Simulation summary

AM05 run on Pd3Ni5 (Pm) finished: D(E) averaged from about 0.2 eV below to about 0.2 eV above EF = 1.980 states/eV per atom, spin polarisation of the electronic states near the Fermi level = -79.92 %, highest spin magnetic moment among all atomic sites = 0.757 μ_B
EAM (force field) run on W (Im-3m), -1.5% biaxial strain in the (110) plane finished: ΔE vs. the undeformed cell = 13.82 meV/atom, average of the two in-plane principal stresses (tension taken as positive) = -11.07 GPa
GW (G₀W₀@PBE) run on Mg3ZnO4 (Pm-3m), uniaxial [110] strain of +1% finished: theoretical bandgap = 4.16 eV
PET-OMAD-S (machine-learned potential) run on Mo2PtAg (Pmm2), uniaxial [001] strain of -2% finished: cell volume per atom = 15.1 Å3/atom
PBE run on marcasite iron ditelluride (remark: doubtful: it includes the strain energy of another functional's geometry) finished: enthalpy of formation = -0.12 eV/atom; vs experimental value: formation enthalpy -17.2 kcal/mol (298 K)
PET-OMat-S (machine-learned potential) run on HfZr7N8 (I4/mmm) (remark: without LO-TO splitting) finished: highest phonon wavenumber at q = 0 (without LO–TO splitting) = 475 cm^-1
PET-OMat-S (machine-learned potential) run on Mn3CoN (R3m) finished: enthalpy of formation = 0.09 eV/atom
PBE+D3(BJ) run on Ga4Se3S (P3m1), -3.6% biaxial strain in the (0001) plane finished: lattice parameter a = 3.595 angstrom, c lattice constant = 16.05 angstrom, density ρ = 5.064 g/cm³, average distance from each atom to its closest neighbor = 2.407 angstrom, shortest center-to-vertex distance in the Ga coordination polyhedron = 2.344 angstrom, longest Ga bond length in the first coordination shell = 2.440 angstrom